Computed values

TiVCu4Al2 (P4/mmm, #123) by r²SCAN + SOC → μ_orb of V (spins ∥ c) -0.029 μ_B, m_orb(V) for M ∥ b -0.027 μ_B
NaCuZrSe2S (C2/m, #12) by r2SCAN → Cu–S nearest-neighbor distance 2.27 angstrom, Cu–Se nearest-neighbor distance 2.39 angstrom, Zr–S nearest-neighbor distance 2.60 angstrom, Zr–Se nearest-neighbor distance 2.70 angstrom, Na–S nearest-neighbor distance 3.01 angstrom